DFT results

Bi₂Zn₃MgS (space group P4/mmm)
functional: PET-MAD-S 1.6 (machine-learned potential)
atomic volume: 25.5 Å³ per atom

MnFe₃ (space group R3̄m)
functional: MEAM (force field)
atomic volume: 11.9 Å³ per atom